Simulation summary

At the r²SCAN level, ytterbium iron boride (YbFeB4) [Cmmm, No. 65] shows a shear modulus of 192 GPa and a Young's modulus of 432 GPa.
According to r²SCAN, intermetallic LiIrPb [Pnma, No. 62] has a shear modulus of 27 GPa and a Young's modulus of 70 GPa.
At the r²SCAN level, BaP2N4 [P-62m, No. 189] shows a shear modulus of 65 GPa and a Young's modulus of 166 GPa.
According to r²SCAN, YGeSi [Cmcm, No. 63] has a shear modulus of 53 GPa and a Young's modulus of 131 GPa.
According to r²SCAN, silver chromium diselenide [R3m, No. 160] has a shear modulus of 26 GPa and a Young's modulus of 69 GPa.
At the r²SCAN level, iron nickel silicide (Fe3NiSi4) [R3, No. 146] shows a shear modulus of 137 GPa and a Young's modulus of 341 GPa.
At the r²SCAN level, KSiO4B [P321, No. 150] shows a shear modulus of 23 GPa and a Young's modulus of 56 GPa.
At the r²SCAN level, vanadium cobalt nickel silicide (V4Co2Ni3Si3) [Amm2, No. 38] shows a shear modulus of 139 GPa and a Young's modulus of 340 GPa.
At the r²SCAN level, Y2O2(CO3) [Cmcm] shows a shear modulus of 57 GPa and a Young's modulus of 151 GPa.
According to r²SCAN, Th2CN [I4_1/amd, No. 141] has a shear modulus of 89 GPa and a Young's modulus of 228 GPa.
According to PBE, TiAl2 [Cmmm] has a shear modulus of 80.9 GPa and a Young's modulus of 195 GPa.
According to PBE, Be3B2O3N2 [Cmc2_1, No. 36] has a shear modulus of 218 GPa and a Young's modulus of 513 GPa.
At the r²SCAN level, tantalum molybdenum silicide (TaMo2Si6) [I4/mmm, No. 139] shows a shear modulus of 177 GPa and a Young's modulus of 415 GPa.
According to r²SCAN, PbFe2(AsO4)2(OH)2 [C2/m] has a shear modulus of 46 GPa and a Young's modulus of 119 GPa.
According to r²SCAN, intermetallic TaRe2Al [Fm-3m, No. 225] has a shear modulus of 109 GPa and a Young's modulus of 287 GPa.
At the r²SCAN level, potassium nickel copper phosphide (KNiCuP2) [P4/nmm, No. 129] shows a shear modulus of 27 GPa and a Young's modulus of 66 GPa.